First-principles data

* Co$_{3}$AgCu$_{3}$ in R3m: PET-OMat-S (machine-learned potential) average volume per atom 12.3 Å3/atom